Simulation summary

compound & case & functional & remark & result \\
\hline
elementary step HCHO* → CH$_{2}$* + O* on EtCp-covered Mo(110) (2.3 EtCp nm⁻²) & in-plane cell area 1.75 nm² & rev-vdW-DF2 & this method missed its lab check on clean surfaces' barriers; any barrier to entering the layer is left out & apparent activation energy relative to the gas-phase reactant -1.88 eV \\
Ru(CH$_{2}$CHCHCH$_{2}$)(CO)$_{3}$* dissociation into Ru(CH$_{2}$CHCHCH$_{2}$)(CO)$_{2}$* and CO* on Ru(0001) with 1.9 preadsorbed CH$_{2}$CHCHCH$_{2}$ per nm² & in-plane cell area 1.59 nm² & optB88-vdW//rev-vdW-DF2 & the same calculation in rev-vdW-DF2 missed its lab check on clean surfaces' barriers & apparent activation energy relative to the gas-phase reactant -3.56 eV; transition-state energy relative to that on the clean surface, both referenced to the gas phase -0.26 eV \\
surface reaction H$_{2}$O$_{2}$(ads) → 2 OH(ads) on Rh(111) with CO preadsorbed at a coverage of 9.9 nm⁻² & in-plane cell area 1.01 nm² & r2SCAN+rVV10//rev-vdW-DF2 & the same calculation in rev-vdW-DF2 missed its lab check on clean surfaces' barriers; any barrier to entering the layer is left out; the slab's lower magnetic state isn't used & apparent activation energy relative to the gas-phase reactant -0.83 eV \\
reaction Ir(EtCp)(CO)2* → Ir(cyclo[C(CHCH3)CHCHCHCH])(CO)2* + H* on Ir(111) precovered with 1.9 (EtCp) per nm² & in-plane cell area 1.61 nm² & optB88-vdW//rev-vdW-DF2 & the same calculation in rev-vdW-DF2 missed its lab check on clean surfaces' barriers & apparent activation energy relative to the gas-phase reactant -2.54 eV; transition-state energy relative to that on the clean surface, both referenced to the gas phase 0.45 eV \\